DFT results

Nb2AuAl (I4/mmm)
functional: r²SCAN
lowest plasmon: 17.30 eV
width of hyperbolic range: 0.00 eV

Ru2AuAl3 (Cmmm)
functional: r²SCAN
lowest plasmon: 19.00 eV
width of hyperbolic range: 0.00 eV